r2SCAN meta-GGA run on RaZr2F10 [C2/c] finished: electrons per atom (filled shells, Zr 4d) = 1.5, band centre from the valence band top (filled shells, Zr 4d) = -2.64 eV, electrons per atom (filled shells, F 2p) = 5.6, band centre from the valence band top (filled shells, F 2p) = -1.48 eV
r2SCAN meta-GGA run on Fe2IrGa [P4/mmm] finished: electrons per atom (filled shells, Fe 3d) = 6.6, band centre from the Fermi level (filled shells, Fe 3d) = -3.11 eV, electrons per atom (filled shells, Ir 5d) = 8.1, band centre from the Fermi level (filled shells, Ir 5d) = -3.27 eV, electrons per atom (filled shells, Ga 4s) = 1.3, band centre from the Fermi level (filled shells, Ga 4s) = -7.83 eV
r2SCAN meta-GGA run on Ni2ZrGa [P63/mmc] finished: electrons per atom (filled shells, Ni 3d) = 8.8, band centre from the Fermi level (filled shells, Ni 3d) = -2.06 eV, electrons per atom (filled shells, Zr 4d) = 3.1, band centre from the Fermi level (filled shells, Zr 4d) = -2.40 eV, electrons per atom (filled shells, Ga 4s) = 1.2, band centre from the Fermi level (filled shells, Ga 4s) = -7.23 eV
r2SCAN meta-GGA run on Sb2(HPO3)3 [P-1] finished: electrons per atom (filled shells, P 3p) = 1.5, band centre from the valence band top (filled shells, P 3p) = -5.94 eV, electrons per atom (filled shells, O 2p) = 5.0, band centre from the valence band top (filled shells, O 2p) = -3.47 eV
r²SCAN+U run on BaCo2(PO4)2 [R-3] finished: electrons per atom (filled shells, Ba 5p) = 6.0, band centre from the valence band top (filled shells, Ba 5p) = -11.16 eV, electrons per atom (filled shells, Co 3d) = 7.2, band centre from the valence band top (filled shells, Co 3d) = -2.85 eV, electrons per atom (filled shells, P 3p) = 1.1, band centre from the valence band top (filled shells, P 3p) = -5.98 eV
r2SCAN meta-GGA run on CsKHgO2 [I4mm] finished: electrons per atom (filled shells, O 2p) = 5.2, band centre from the valence band top (filled shells, O 2p) = -1.36 eV
r²SCAN+rVV10 run on YIn3Te6 [P21/m] finished: electrons per atom (filled shells, Te 5p) = 4.4, band centre from the valence band top (filled shells, Te 5p) = -2.39 eV
r2SCAN meta-GGA run on Ra2ScPaO6 [Fm-3m] finished: electrons per atom (filled shells, Sc 3d) = 1.2, band centre from the valence band top (filled shells, Sc 3d) = -2.16 eV, electrons per atom (filled shells, Pa 6d) = 1.8, band centre from the valence band top (filled shells, Pa 6d) = -2.66 eV, electrons per atom (filled shells, Pa 5f) = 1.6, band centre from the valence band top (filled shells, Pa 5f) = -1.48 eV